| compound | space group | case | functional | E$_{coh}$ [eV atom⁻¹] | experiment |
|---|---|---|---|---|---|
| ZnAl2O4 spinel | Fd-3m | - | r²SCAN | 5.75 | - |
| Eu9MgB20O41S2 | P63/m | - | r2SCAN+rVV10 | 6.65 | - |
| La$_{4}$InSbS$_{9}$ | P4$_{1}$2$_{1}$2 | - | r²SCAN | 5.03 | - |
| Rh$_{2}$TiSn | I4/mmm | - | r²SCAN | 5.49 | - |
| ReCl$_{3}$ | R$\bar{3}$m | at the r2SCAN+rVV10 geometry | diffusion Monte Carlo | 3.42 | cohesive energy = 3.65 eV per atom (heats of formation) |
| hexagonal CuSe | - | structure from r2SCAN relaxation | RPA | 3.01 | cohesive energy = 603 kJ/mol (heats of formation) |
| 312 MAX phase Ti$_{3}$GeC$_{2}$ | - | - | r²SCAN | 6.47 | - |
| rock-salt RbBr | Fm$\bar{3}$m | - | r²SCAN | 3.03 | cohesive energy = 3.05 eV per atom |
| tetragonal NaBH$_{4}$ | P4$_{2}$/nmc | - | r2SCAN+rVV10 | 3.19 | - |
| alpha-Rh$_{2}$O$_{3}$ | - | structure from r2SCAN relaxation | RPA | 4.54 | - |
| delta-TiH2 | Fm-3m | - | r²SCAN | 3.66 | TiH2 (phase not stated): cohesive energy = 3.59 eV per atom |
| B2 RhGa | Pm-3m | - | r2SCAN+rVV10 | 5.17 | - |
| BaCu2GeS4 | P3121 | - | r²SCAN | 4.16 | - |
| Cs$_{2}$TeI$_{6}$ | Fm$\bar{3}$m | - | r2SCAN+rVV10 | 2.37 | - |
| pyrite-type NiS$_{2}$ | Pa$\bar{3}$ | - | r²SCAN | 3.93 | - |
| 1T-CrTe$_{2}$ | - | - | r2SCAN+rVV10 | 3.28 | - |